Q: What does r2SCAN+rVV10 give for La₆P₂N (No. 14)?
A: The mean Bader charge (La) is 0.91 e, the mean Bader charge (P) is -1.86 e and the mean Bader charge (N) is -1.77 e.